First-principles data

Within r2SCAN, diffusion of the pair of substitutional Cl and a vacancy on Si sites along the (101) twin boundary in C54 TiSi2 (with a the shortest axis and c the longest) (remark: not checked against measurements) is found to have a migration energy along [010] of 2.54 eV, a migration energy along [-101] of 2.48 eV, an excess migration barrier over bulk for the easiest direction of 1.32 eV and a migration barrier in the easiest direction minus the bulk's, plus the segregation energy of -0.12 eV.

Within optB86b-vdW on r2SCAN geometries, vacancy-mediated migration of rhenium in Ni3Si (Pm-3m) (occupying the Ni lattice site, associated with a missing Ni atom) (remark: not checked against measurements; activation energies built on it missed their lab check) is found to have an activation energy for migration in three dimensions of 1.07 eV and a highest saddle-point energy for solute jumps, relative to the most stable solute–vacancy pair of 1.02 eV.